- PtHg (P4/mmm): anisotropic Eliashberg theory in r2SCAN superconducting transition temperature from anisotropic Eliashberg theory with the r2SCAN functional 0.0 K